Computed values

Calculations on the reaction Rh(acac)(CO)2* + O* → Rh(acac)(CO)* + CO2* on Rh(111) precovered with 5.1 O per nm² (1.57 nm² cell, acac: acetylacetonate) with rev-vdW-DF2 (remark: the barrier may be too low, as DFT didn't follow the whole path; DFT didn't follow the whole path) yield a Rh-C distance in the transition state (breaking bond) of 2.04 Å, a C-O distance in the transition state (forming bond) of 1.66 Å, a magnitude of the transition state's imaginary frequency (rigid slab) of 377 cm-1, a net Bader charge on the adsorbate in the transition state of -0.62 e and a zero-point correction to the forward barrier of -0.04 eV.
With rev-vdW-DF2, we obtain for the reaction RhCp(CO)* → Rh(Cp)* + CO* on Si-terminated MnP-type RhSi(011) (axes b < a < c) a Rh-C distance in the transition state (breaking bond) of 2.44 Å, a magnitude of the transition state's imaginary frequency (rigid slab) of 81 cm-1, a net Bader charge on the adsorbate in the transition state of -0.29 e and a zero-point correction to the forward barrier of -0.01 eV.